Computed values

We ran transition-state theory on rev-vdW-DF2//r2SCAN+rVV10 (no better than guessing on published processes) on the initial uptake of MoCl5 after the inhibitor 3-hexyne (100 Pa; a full layer wherever it stays) on pristine Mo(110) compared with an amorphous Si3N4 surface carrying 4.3 NH2 and 4.3 NH groups per nm² (precursor gas at 10 Pa) (remark: this method missed its lab check on sticking probabilities; first steps on ideal surfaces, not a film's selectivity; one patch of a glass that a learned potential made; the limits are for a further step that takes 1 s or no time; the slab has a lower form; this approach missed its lab check on selectivity; uptake on Mo(110) is rough; uptake on Si3N4 may be too high) and found that its minimum log10 ratio of the uptake rate on Mo(110) to that on Si3N4 at 250 °C is -3.0, its minimum log10 ratio of the uptake rate on Mo(110) to that on Si3N4 at 400 °C is -5.8, its minimum log10 ratio of the uptake rate on Mo(110) to that on Si3N4 at 550 °C is -8.1, its maximum log10 ratio of uptake rates, Mo(110) over Si3N4, at 250 °C (upper bound) is -0.1, its maximum log10 ratio of uptake rates, Mo(110) over Si3N4, at 400 °C (upper bound) is -0.3 and its maximum log10 ratio of uptake rates, Mo(110) over Si3N4, at 550 °C (upper bound) is -0.1.

We ran transition-state theory on rev-vdW-DF2//r2SCAN+rVV10 on the reaction [C2H3O2]* + WCl5 → Cl* + [C2H3O2]WCl4 at a full inhibitor layer of acetic acid (bound by AcOH + OH* → C2H3O2* + H2O; 3.4 per nm²), less one molecule per cell, on a-SiO2 slab with 4.1 surface OH per nm² (supercell area 1.45 nm², p_gas = 10 Pa) (remark: not checked against measurements; an unconfirmed saddle; one patch of a glass that a learned potential made; the slab has a lower form; with estimated vibrations) and found that its log10 of the net rate per site in s⁻¹ at 250 °C, ignoring competing reactions is -7.0, its log10 of the net rate per site in s⁻¹ at 400 °C, ignoring competing reactions is -5.7 and its log10 of the net rate per site in s⁻¹ at 550 °C, ignoring competing reactions is -4.8.